First-principles data

HSE06-D3(BJ)//r2SCAN+rVV10 gives the reaction O-[C3H9Si]* + MoCl5 → O-MoCl4* + [C3H9Si]Cl at a full inhibitor layer of (dimethylamino)trimethylsilane (bound by SiMe3(NMe2) + H* → SiC3H9* + C2H7N; 2.8 per nm²) on OH-terminated amorphous SiO2 (4.1 OH nm⁻²) (1.45 nm² cell) (remark: not checked against measurements; one patch of a glass that a learned potential made; the slab has a lower form) an E_TS − E(separated reactants) of 1.01 eV, a ΔE‡ (from the adsorbed state) of 1.74 eV, a ΔE, separated reactants → adsorbed products of -0.31 eV and an overall energy change of reaction from isolated reactants to isolated products of 0.00 eV.
PBEsol + defect scattering theory gives cubic rhodium silicide (P2_13) (remark: not checked against measurements; this defect holds the excess only below a site fraction of about 1e-04 at 400 °C; only the initial slope, as a whole at.% may add far less; may not be converged with the cell's size) a vacancy resistivity per at.% of Rh in excess of stoichiometry, dilute limit, for vacant Si sites of 1120 μΩ cm.
r²SCAN gives the N_{O}–V_{Ga} pair in monoclinic IGZO (P2/m) (with its cations ordered, in its lowest form at each charge) (remark: the pair may not be bound; the supercell may bias an open shell's anisotropy; not checked against measurements) a lowest diagonal component of the elastic dipole tensor in its principal axes, for charge state -3 and a Fermi level at the valence band edge (positive if it swells the crystal) of 0.9 eV, an elastic dipole tensor, middle principal component, q = -3, E_F at VBM, positive if the defect expands the lattice of 10.1 eV and a P_1 in the -3 charge state for E_F = E_v (elastic dipole principal values ordered P_1 ≥ P_2 ≥ P_3, positive for dilatation of the crystal) of 17.0 eV.
HSE gives W_{Hf} in m-hafnium oxide (net spin 0 μB at charge +2 and 1 μB at charge +1) (remark: such values missed their lab check) a ΔE_rel at q = +2, initial geometry q = +1 of 0.90 eV, a dimensionless Huang–Rhys coupling constant S for the defect relaxing in charge state +2 from its charge +1 geometry of 17, a 1D effective phonon energy ħΩ, charge +2, +2/+1 CCD of 46 meV, a ΔE_rel at q = +1, initial geometry q = +2 of 0.94 eV, a dimensionless Huang–Rhys coupling constant S for the defect relaxing in charge state +1 from its charge +2 geometry of 18 and a 1D effective phonon energy ħΩ, charge +1, +2/+1 CCD of 46 meV.
PBEsol ΔSCF on r2SCAN+rVV10 geometries predicts that a Cl atom (bonded to Si, and to Ru of the surface) of intact adsorbed SiCl2 on Ru(0001), with a quarter layer of O in hcp hollows (2×2) (coverage 0.99 per nm²) (remark: its lab check passed, but had no case like this; a bond of the surface opens) has a BE(Cl 2p3/2) relative to the Fermi edge with single-line experimental calibration of 198.80 eV.
ωB97M-V//PBE0-D3(BJ) gives the gas-phase reaction BH2(OMe) → BH + MeOH (remark: not checked against measurements; the saddle lies below the separated products) a single-step barrier height in enthalpy at 298 K of 454.5 kJ mol⁻¹, a one-step free-energy barrier, ΔG‡, at T = 298 K and p = 1 bar of 451 kJ mol⁻¹, a one-step free-energy barrier, ΔG‡, at T = 500 K and p = 1 bar of 448 kJ mol⁻¹ and a one-step free-energy barrier, ΔG‡, at T = 700 K and p = 1 bar of 446 kJ mol⁻¹.
r²SCAN gives wurtzite AlN with 16.7% Y on the cation sublattice ((0001) film at -1% biaxial strain, one quasi-random Al40Y8N48 cell) (remark: the same calculation in r2SCAN+rVV10 missed its lab check) an optical dielectric constant normal to the c-axis of 4.69 and an ε_∞ parallel to c of 4.84.
RPBE//r2SCAN+rVV10 gives the etch step (*Si)2(*SiH)Si(OH) + HF(g) + HF(g) → (*Si)2(*SiH)SiF + HF(g) + H2O(g) (HF replacing OH, with a second HF as the proton's relay) on Si(100) 2×1 with each dimer OH-capped on one atom and H-capped on the other, the OH-capped atoms all on the same side of the row (1.18 nm² cell) (remark: r2SCAN+rVV10 missed its lab check on barriers; a barrierless path may exist; a higher saddle may lie on the way; the saddle covers only a later part of the step) a ΔE‡ relative to the adsorbed state of 0.68 eV, a transition-state energy vs. reactants at infinite separation of 0.02 eV and an overall barrier height with desorption, max(E_j − E_i) for state j after state i of 0.68 eV.